DFT results

corundum-type Ti2O3 [R-3c] by RPBE+U => density of states N(E) averaged over approximately EF ± 0.4 eV 0.327 states/eV per atom
rutile TiO2 [P42/mnm], (100) surface, 4.6 Å film by r2SCAN => electron affinity χ 4.7 eV [experimental value: TiO2 (rutile, P42/mnm): electron affinity 4 eV (single crystal, derived from Au barrier height, assuming effective mass 9 m0, Au Schottky barrier)]
cubic SrF2 [Fm-3m], (110) surface, 6.1 Å film by PBE => surface formation energy 0.7 J/m² [experimental value: SrF2 (fluorite, Fm-3m): surface energy 0.42 J/m² (controlled cleavage)]
cobalt nickel silicide (CoNiSi2) [Pmc2_1], (010) surface, slab thickness = 23.0 Å by rev-vdW-DF2 => density of states N(E) averaged over approximately EF ± 0.2 eV 0.391 states/eV per atom